Computed values

When InHf₄S₈ (R3̄m) is calculated with DFT (r2SCAN), the shear modulus μ is 18 GPa and the modulus of elasticity in tension is 46 GPa.

When LaOBr (P4/nmm) is calculated with DFT (r2SCAN), the shear modulus μ is 28 GPa and the modulus of elasticity in tension is 68 GPa.

When Mg₃Zn₇Te₂O₁₆ (C222₁) is calculated with DFT (r2SCAN), the shear modulus μ is 63 GPa and the modulus of elasticity in tension is 166 GPa.

When HfTi2HgC2Bi (R3m) is calculated with DFT (r2SCAN), the shear modulus μ is 28 GPa and the modulus of elasticity in tension is 78 GPa.

When SmTiO2N (Pmc21) is calculated with DFT (r2SCAN), the shear modulus μ is 107 GPa and the modulus of elasticity in tension is 272 GPa.

We ran DFT (r2SCAN) on Al2Si2O7 (C2/c) and found that its shear modulus μ is 88 GPa and its modulus of elasticity in tension is 220 GPa.

When PtTe₅ (P3̄m1) is calculated with r²SCAN+D4, the shear modulus μ is 21 GPa and the modulus of elasticity in tension is 52 GPa.

We ran r²SCAN+rVV10 on NaNO₃ (Pnma) and found that its shear modulus μ is 14 GPa and its modulus of elasticity in tension is 36 GPa. Experimentally, NaNO3 (nitratine, R-3c) has a shear modulus of 12 GPa (single crystal, 298 K, isotropic average).

When Co2AlSi2 (P-3m1) is calculated with DFT (r2SCAN), the shear modulus μ is 113 GPa and the modulus of elasticity in tension is 285 GPa.

When Pt₂Ga₃ (P3̄m1) is calculated with DFT (r2SCAN), the shear modulus μ is 35 GPa and the modulus of elasticity in tension is 98 GPa.

When La3Ge2 (R-3) is calculated with DFT (r2SCAN), the shear modulus μ is 26 GPa and the modulus of elasticity in tension is 68 GPa.

When La₂Th₂O₇ (Fd3̄m) is calculated with r²SCAN+rVV10, the shear modulus μ is 65 GPa and the modulus of elasticity in tension is 168 GPa.

We ran DFT (r2SCAN) on Ca₃Sn₂O₇ (Pnma) and found that its shear modulus μ is 70 GPa and its modulus of elasticity in tension is 181 GPa.

When Ba₃IrTe₅ (P6₃/mcm) is calculated with DFT (r2SCAN), the shear modulus μ is 12 GPa and the modulus of elasticity in tension is 31 GPa.

We ran r²SCAN+rVV10 on AlB₂ (P6/mmm) and found that its shear modulus μ is 127 GPa and its modulus of elasticity in tension is 312 GPa. Experimentally, it has a Young's modulus of 500 GPa (platelet).

We ran r²SCAN+rVV10 on Ba₃SnSi₃Se (Cc) and found that its shear modulus μ is 23 GPa and its modulus of elasticity in tension is 57 GPa.

We ran r²SCAN+rVV10 on Pd₆Ge₂Te (P6̄2m) and found that its shear modulus μ is 26 GPa and its modulus of elasticity in tension is 75 GPa.

When Sc₂HfPd₂Sn (I4₁/amd) is calculated with DFT (r2SCAN), the shear modulus μ is 60 GPa and the modulus of elasticity in tension is 154 GPa.

We ran r²SCAN+U on Ba₇ZnFe₈As₁₆O₄₄ (Pm) and found that its shear modulus μ is 32 GPa and its modulus of elasticity in tension is 83 GPa.

When Tl₂TiO₅ (Pnma) is calculated with r²SCAN+rVV10, the shear modulus μ is 57 GPa and the modulus of elasticity in tension is 153 GPa.

When As4S6 (Fd-3m) is calculated with r²SCAN+rVV10, the shear modulus μ is 4 GPa and the modulus of elasticity in tension is 10 GPa. Measurements on As4S6 (amorphous) find a shear modulus of 6.1 GPa. Measurements on As4S6 (amorphous, glass) find a Young's modulus of 16 GPa.

We ran DFT (r2SCAN) on RbHf₂TaN₄ (P6̄m2) and found that its shear modulus μ is 106 GPa and its modulus of elasticity in tension is 265 GPa.

When Ti₂Fe₃Sb₂ (R3m) is calculated with DFT (r2SCAN), the shear modulus μ is 87 GPa and the modulus of elasticity in tension is 196 GPa.

We ran r²SCAN+U on CsRb₂MoO₅ (I4/mcm) and found that its shear modulus μ is 12 GPa and its modulus of elasticity in tension is 31 GPa.

We ran r²SCAN+rVV10 on AgMgZnAlTe₄ (I4̄) and found that its shear modulus μ is 17 GPa and its modulus of elasticity in tension is 46 GPa.

We ran r²SCAN+rVV10 on NaLiV₂Mo₂O₁₂ (C2/m) and found that its shear modulus μ is 30 GPa and its modulus of elasticity in tension is 76 GPa.

We ran r²SCAN+D4 on AgBiI₄ (P2/c) and found that its shear modulus μ is 7 GPa and its modulus of elasticity in tension is 18 GPa.

When La2SnO (Pnma) is calculated with DFT (r2SCAN), the shear modulus μ is 22 GPa and the modulus of elasticity in tension is 57 GPa.

We ran DFT (r2SCAN) on fergusonite YNbO₄ and found that its shear modulus μ is 63 GPa and its modulus of elasticity in tension is 166 GPa.

When CuMg4O5 (P21/m) is calculated with r²SCAN+U, the shear modulus μ is 111 GPa and the modulus of elasticity in tension is 269 GPa.

We ran DFT (r2SCAN) on Ni₄H₃ (I4/mmm) and found that its shear modulus μ is 80 GPa and its modulus of elasticity in tension is 214 GPa.

We ran DFT (r2SCAN) on MnSi (P4/mmm) and found that its shear modulus μ is 74 GPa and its modulus of elasticity in tension is 186 GPa.